Simulation summary

| formula | space group | functional | remark | energy of mixing from Na3InCl6 and Na3InI6 in the R-3 structure [meV/atom] |
|---|---|---|---|---|
| Na3InI3Cl3 | P1 | DFT-r2SCAN | doubtful: the cell and its end members may not have kept one structure | 18.44 |